First-principles data

With HSE06, we obtain for Si on Ge's site next to Y on Ge's site in α-quartz GeO2 [P3121] (charge 0, spin 1/2, about C1 symmetry, nucleus: Ge with 4 O at 1.73 to 1.80 Å, 1.8 Å from the atom with the most spin) (remark: a lower, rearranged state exists) an e²qQ/h of ⁷³Ge of -18.8 MHz, an asymmetry parameter η of 0.71, a spin density integrated over the atom's Voronoi cell of -0.008 electrons, a s-orbital spin population in the atom's PAW sphere of -0.006 electrons, a p-orbital spin population in the atom's PAW sphere of -0.014 electrons and a N_d↑ − N_d↓ in the atom's PAW sphere of 0.006 electrons.